Simulation summary

PBEsol+DMFT predicts that trigonal Co8WTa3 (P3m1, #156) has a largest lasting moment of a d shell in the paramagnet of 0.300 μB and a largest instantaneous moment of a d shell of 1.492 μB.

PBEsol+DMFT gives the (0001) surface of Fe3Pt (P63/mmc) (6.4 Å film) a largest lasting moment of a d shell in the paramagnet of 2.539 μB and a largest instantaneous moment of a d shell of 2.781 μB.

PBEsol+DMFT gives a neutral Al vacancy (11-fold site) in ScFeAl5 (P4/mmm) (28-atom cell) a largest lasting moment of a d shell in the paramagnet of 0.410 μB and a largest instantaneous moment of a d shell of 1.719 μB.

PBEsol+DMFT gives MnCo2Ga4 (P4/mmm) a largest lasting moment of a d shell in the paramagnet of 1.656 μB and a largest instantaneous moment of a d shell of 2.444 μB.

PBEsol+DMFT predicts that a neutral Ni vacancy in HfNiP (Pnma) (24-atom cell) has a largest lasting moment of a d shell in the paramagnet of 0.044 μB and a largest instantaneous moment of a d shell of 0.991 μB.

PBEsol+DMFT gives L12 Pt3Cr (Pm-3m, #221) a largest lasting moment of a d shell in the paramagnet of 3.357 μB and a largest instantaneous moment of a d shell of 3.640 μB.

PBEsol+DMFT gives TiV3N4 (Pm-3m) a largest lasting moment of a d shell in the paramagnet of 0.619 μB, a largest instantaneous moment of a d shell of 1.844 μB and a mass enhancement of the quasiparticles of 1.771.

PBEsol+DMFT predicts that orthorhombic GaNi2AgF8 (Cmmm, #65) has a largest lasting moment of a d shell in the paramagnet of 1.944 μB and a largest instantaneous moment of a d shell of 1.958 μB.

PBEsol+DMFT predicts that Fe2Co3Pt5 (P4/mmm) has a largest lasting moment of a d shell in the paramagnet of 2.570 μB and a largest instantaneous moment of a d shell of 2.816 μB.

PBEsol+DMFT predicts that tetragonal rutile VO2 has a largest lasting moment of a d shell in the paramagnet of 0.646 μB and a largest instantaneous moment of a d shell of 1.571 μB.

PBEsol+DMFT predicts that tetragonal NbTa4C4 (I4/m, #87) has a largest lasting moment of a d shell in the paramagnet of 0.134 μB, a largest instantaneous moment of a d shell of 1.680 μB and a mass enhancement of the quasiparticles of 1.037.

PBEsol+DMFT predicts that the (100) surface of ScCo4Sb2 (P42/mnm) (7.3 Å film) has a largest lasting moment of a d shell in the paramagnet of 1.320 μB, a largest instantaneous moment of a d shell of 1.730 μB and a mass enhancement of the quasiparticles of 2.929.

PBEsol+DMFT predicts that Pb incorporated on the Ir sublattice in orthorhombic IrTi3O (Cmcm, #63) (1 in every 6 substituted) has a largest lasting moment of a d shell in the paramagnet of 0.201 μB and a largest instantaneous moment of a d shell of 1.630 μB.

PBEsol+DMFT gives the (1 1 0) surface of tetragonal PdCoLaSb2 (P4/nmm, #129) (film 6.8 angstroms in thickness) a largest lasting moment of a d shell in the paramagnet of 0.505 μB, a largest instantaneous moment of a d shell of 1.483 μB and a mass enhancement of the quasiparticles of 1.407.

PBEsol+DMFT predicts that a neutral O vacancy (site 3 of 3) in Fe2P2O7 (C2/m) (33-atom cell) has a largest lasting moment of a d shell in the paramagnet of 3.869 μB and a largest instantaneous moment of a d shell of 3.887 μB.

PBEsol+DMFT gives the (0 0 1) surface of monoclinic TiRbSe2 (C2/c, #15) (film 5.5 angstroms in thickness) a largest lasting moment of a d shell in the paramagnet of 1.005 μB and a largest instantaneous moment of a d shell of 1.576 μB.

PBEsol+DMFT gives Fe7Co (P4/mmm) a largest lasting moment of a d shell in the paramagnet of 1.824 μB and a largest instantaneous moment of a d shell of 2.362 μB.

PBEsol+DMFT gives Li incorporated on the Ni sublattice (site 4 of 4) in tetragonal Ni7Pt3Fe4 (P4/mmm, #123) (14.3% Li doping) a largest lasting moment of a d shell in the paramagnet of 2.464 μB and a largest instantaneous moment of a d shell of 2.705 μB.

PBEsol+DMFT gives tetragonal RhTa6Sb (P-4m2, #115) a largest lasting moment of a d shell in the paramagnet of 0.043 μB, a largest instantaneous moment of a d shell of 1.303 μB and a mass enhancement of the quasiparticles of 1.011.

PBEsol+DMFT predicts that Se incorporated on the O sublattice (4-fold site) in rhombohedral AgNi2IrO6 (R3, #146) (1 in every 24 substituted) has a largest lasting moment of a d shell in the paramagnet of 1.674 μB and a largest instantaneous moment of a d shell of 1.835 μB.

PBEsol+DMFT gives the (1 0 0) surface of tetragonal CoFeMn2 (I4/mmm, #139) (film 3.4 angstroms in thickness) a largest lasting moment of a d shell in the paramagnet of 3.716 μB and a largest instantaneous moment of a d shell of 3.830 μB.

PBEsol+DMFT predicts that the (1 1 0) surface of tetragonal RhCr (P4/mmm, #123) (film 9.2 angstroms in thickness) (remark: doubtful: the result may owe much to the strain of another method's geometry) has a largest lasting moment of a d shell in the paramagnet of 4.172 μB and a largest instantaneous moment of a d shell of 4.292 μB.

PBEsol+DMFT gives Al substituting for Pt in Fe4Co2PtNi (P4/mmm) (1 in 4) a largest lasting moment of a d shell in the paramagnet of 1.951 μB and a largest instantaneous moment of a d shell of 2.451 μB.

PBEsol+DMFT gives Au incorporated on the Ni sublattice in rhombohedral Al3NiTa2 (R-3m, #166) (1 in every 4 substituted) a largest lasting moment of a d shell in the paramagnet of 0.053 μB and a largest instantaneous moment of a d shell of 0.983 μB.

PBEsol+DMFT gives orthorhombic CrSbS3 (Pnma, #62) a largest lasting moment of a d shell in the paramagnet of 3.109 μB and a largest instantaneous moment of a d shell of 3.319 μB.

PBEsol+DMFT predicts that the (1 1 0) surface of orthorhombic Pt3Co (Pmmm, #47) (film 6.6 angstroms in thickness) has a largest lasting moment of a d shell in the paramagnet of 1.777 μB and a largest instantaneous moment of a d shell of 1.998 μB.

PBEsol+DMFT predicts that tetragonal CoIr2Mo (I4/mmm, #139) has a largest lasting moment of a d shell in the paramagnet of 0.590 μB, a largest instantaneous moment of a d shell of 1.749 μB and a mass enhancement of the quasiparticles of 1.514.

PBEsol+DMFT predicts that tetragonal Co2Mo2W (I4mm, #107) has a largest lasting moment of a d shell in the paramagnet of 0.534 μB, a largest instantaneous moment of a d shell of 1.762 μB and a mass enhancement of the quasiparticles of 1.638.

PBEsol+DMFT gives monoclinic Bi3Co2MnS6 (C2/m, #12) a largest lasting moment of a d shell in the paramagnet of 2.502 μB and a largest instantaneous moment of a d shell of 2.839 μB.

PBEsol+DMFT predicts that a neutral Hf antisite on the Al site in cubic AlFe4Hf (F-43m, #216) (supercell of 24 atoms) has a largest lasting moment of a d shell in the paramagnet of 0.833 μB and a largest instantaneous moment of a d shell of 1.936 μB.

PBEsol+DMFT predicts that the (110) surface of Sc2RhZn (Fm-3m) (4.6 Å film) has a largest lasting moment of a d shell in the paramagnet of 0.024 μB, a largest instantaneous moment of a d shell of 1.169 μB and a mass enhancement of the quasiparticles of 1.007.

PBEsol+DMFT predicts that Pb incorporated on the Mn sublattice in o-MnLuO3 (12.5% Pb doping) has a largest lasting moment of a d shell in the paramagnet of 3.890 μB and a largest instantaneous moment of a d shell of 3.977 μB.